Calculated properties

GaN(10-10) with NH2 and H coadsorbed one per site on all first-layer Ga and N atoms respectively, gain peak (mostly the symmetric N-H stretch of weakly hydrogen-bonded NH2 bonded to Ga) in the infrared difference spectrum (after less before, reacting groups only, field normal to the surface, 20 cm-1 line width) of the step N-H* + HfCl4 → N-HfCl3* + HCl, 1.0 nm² cell | r2SCAN+rVV10 (remark: the product may have lower forms) | harmonic vibrational wavenumber ν̃ 3448 1/cm
hydroxylated wurtzite ZnO(0001), with 5.6 bridging OH per nm², O atom (in C2H7O3Sn; bonded to H and Sn) of the adsorbed product of the step O-Sn(OMe)3* + H2O → O-Sn(OH)(OMe)2* + MeOH (earlier: Sn(OMe)4 monomer binds at O-H and loses OMe as MeOH), coverage 0.92 per nm² | r2SCAN on r2SCAN+rVV10 geometries (remark: the slab has an unscreened polarization field; the product may have lower forms) | Bader effective charge of oxygen in the ground state -1.25 e | Bader charge on O in the core-hole state, including the charge of the hole -0.75 e | change in adsorbate Bader electron population from the ground state to the core-hole state (overestimates electron transfer) 0.26